DFT results

α-cristobalite SiO2(101) surface with 4.9 single silanol groups per nm², gain peak (mostly the rock of CH3 bonded to N) in the infrared difference spectrum (after less before, reacting groups only, field normal to the surface, 20 cm-1 line width) of the step O-H* + Mo(NMe2)4 → O-Mo(NMe2)3* + HNMe2, in-plane cell area of 1.6 nm² by r²SCAN+rVV10 (remark: such values missed their lab check in r2SCAN+rVV10; the product may have lower forms) => harmonic frequency 1261 cm^-1
bare Ru(0001), band of the symmetric C-H stretch of CH3 bonded to three Ru (one mode per cell) at the reacting site after the step AlMe2(OiPr) → AlMe(OiPr)* + Me*, 1.0 nm² cell by r²SCAN+rVV10 (remark: such values missed their lab check in r2SCAN+rVV10; the product may have lower forms) => harmonic frequency 2761 cm^-1, fundamental frequency in the Morse oscillator model 2618 cm^-1, harmonic frequency with H replaced by D 1986 cm^-1